Calculated properties

GGA-PBEsol predicts that AgCuGa2Se4 in I-42m has a bulk modulus of 65 GPa.
EAM (force field) gives Ti3Mo in Imma (remark: doubtful: it relaxed to a cell whose proportions differ from the given one's by over 8%) a bulk modulus of 136 GPa.